{"compound": "Ag2BeS4Si", "space_group": "P1", "method": "HSE06", "density [g cm⁻³]": 4.098, "mean nearest-neighbor separation [Å]": 2.194, "unit-cell edge length a [Å]": 6.262, "b [Å]": 6.257, "c lattice constant [Å]": 12.68}
{"compound": "hafnium triselenide (HfSe3)", "space_group": "P21/m", "system": "uniaxially strained by +1% along [100]", "method": "r2SCAN+D3(BJ)", "energy difference ΔE with respect to the unstrained lattice [meV per atom]": 0.647, "stress along the uniaxial loading direction (positive for tension) [GPa]": 0.949}
{"compound": "NbW4Mo2", "space_group": "Cm", "system": "+1.5% biaxial strain in the (001) plane", "method": "SevenNet-0 (machine-learned potential)", "volume per atom [Å3/atom]": 16.5}
{"compound": "Ga2In4SSe5", "space_group": "P3m1", "method": "PET-MAD-S 1.6+D3(BJ) (machine-learned potential)", "C44 [GPa]": 9.94, "Poisson's ratio νH in the Hill approximation": 0.266}
{"compound": "SrPb3V2O8", "space_group": "Amm2", "method": "PBEsol", "volume per atom [Å3/atom]": 13.2}
{"compound": "Ta8Ni3Pt", "space_group": "Ibam", "method": "PBEsol", "volume per atom [Å3/atom]": 15.7}
{"compound": "TiNi2Ga", "space_group": "P4/mmm", "method": "PET-OMat-S (machine-learned potential)", "GH [GPa]": 36.94, "E_Hill [GPa]": 102.4, "C11 [GPa]": 169.1, "C12 [GPa]": 148.3, "C13 [GPa]": 131.5, "C33 [GPa]": 192.1}
{"compound": "MgHg2Be2Te5", "space_group": "R3m", "system": "at 4 GPa", "method": "r2SCAN", "volume per atom [Å3/atom]": 27.7}
{"compound": "PS2", "space_group": "C2", "system": "fixed AsS2 cell", "method": "r2SCAN0", "theoretical Eg^dir [eV]": 3.890}
{"compound": "ordered WSe1.5Te0.5", "space_group": "R3m", "method": "rVV10", "volume per atom [Å3/atom]": 22.6}
{"compound": "Ni2PdPtSi4", "space_group": "P1", "system": "P1 ordering, 33% unlike pairs", "method": "HSE06", "remark": "doubtful: it includes the strain energy of another functional's geometry", "energy relative to the ordered Pm structure [meV per atom]": -2.394}
{"compound": "Pt4AgPdPb2", "space_group": "I4/mmm", "method": "HSE12s+SOC", "near-Fermi-level density of states (DOS, window half-width ≈ 0.2 eV) [states/eV per atom]": 0.345}
{"compound": "Cd4HfSc3", "space_group": "P4/mmm", "method": "PBEsol", "volume per atom [Å3/atom]": 20.9}
{"compound": "GePtRu3Si2Zr2", "space_group": "Amm2", "method": "PET-OMat-S (machine-learned potential)", "lowest zone-centre optic mode frequency (negative when imaginary) [cm^-1]": 62.16}
{"compound": "C2InKO6", "space_group": "R-3", "method": "PBEsol", "remark": "doubtful", "directionally averaged hole effective mass (harmonic mean) [m0]": 3.402}
{"compound": "ordered Hg0.5Zn0.5Se", "space_group": "Cm", "system": "uniaxially strained by -0.75% along [11-20]", "method": "HSE06", "volume per atom [Å3/atom]": 26.2}
{"compound": "MgGa2SnN4", "space_group": "Pmm2", "method": "r2SCAN", "energy at which optical absorption first reaches 10 per micrometre [eV]": 2.993, "R(589 nm) [%]": 19.32, "refractive index at 589 nm": 2.539, "k at 589 nm": 0.252, "refractive index at 193 nm": 2.517, "k at 193 nm": 1.198}
{"compound": "C9H3BCl4F2N2", "space_group": "P-1", "method": "rVV10", "remark": "doubtful", "CBM effective mass [m0]": 2.93}
{"compound": "Al4Co4NiRu", "space_group": "P4/mmm", "method": "PET-OMat-S (machine-learned potential)", "remark": "without LO-TO splitting", "highest-frequency Γ mode without LO–TO splitting [cm^-1]": 373}
{"compound": "SnTi3", "space_group": "Pm-3m", "method": "HSE06", "remark": "doubtful", "mean magnitude of the group velocity on the Fermi surface [10⁵ m/s]": 2.222}
{"compound": "Ag2BaSe4Si", "space_group": "I-42m", "method": "LDA", "remark": "doubtful: it includes the strain energy of another functional's geometry", "formation enthalpy [eV per atom]": -0.73}
{"compound": "Nb2Se", "space_group": "P4/nmm", "system": "(001) plane strained biaxially by +1%", "method": "GFN1-xTB (tight binding)", "remark": "doubtful: it relaxed to a cell whose proportions differ from the given one's by over 8%", "theoretical energy gap [eV]": 0.00}
{"compound": "W3S2Se4", "space_group": "P3m1", "system": "+1.5% uniaxial strain along [11-20]", "method": "HSE06+D3", "theoretical energy gap [eV]": 1.08}
{"compound": "AuRhO2", "space_group": "P63/mmc", "method": "N12", "lowest zone-centre optic mode frequency (negative when imaginary) [cm^-1]": 69.34}